First-principles data

With r2SCAN with spin–orbit coupling, we obtain for BeCdSi<sub>2</sub>P<sub>4</sub> (space group I-4) a undoped conductivity over relaxation time (a, 900 K) of 0.00061 ×10¹⁸ per Ω m s and a undoped conductivity over relaxation time (c, 900 K) of 0.00064 ×10¹⁸ per Ω m s.

With r2SCAN with spin–orbit coupling, we obtain for HfGeTe (space group P4/nmm) (remark: The undoped crystal's own electrons and holes change the coefficient by 10 μV/K or more up to 10²¹ per cm³ at 300 K, up to 10²¹ at 600 K and up to 10²¹ at 900 K, and the second set's often at heavier doping and lower temperature too. Those values, of which some even have their sign reversed, hang on the overlap, and on giving electrons and holes the same relaxation time. r2SCAN can close a real gap. HSE06 gives these bands no gap) a undoped conductivity over relaxation time (300 K) of 240 ×10¹⁸ per Ω m s, a undoped conductivity over relaxation time (600 K) of 240 ×10¹⁸ per Ω m s and a undoped conductivity over relaxation time (900 K) of 230 ×10¹⁸ per Ω m s.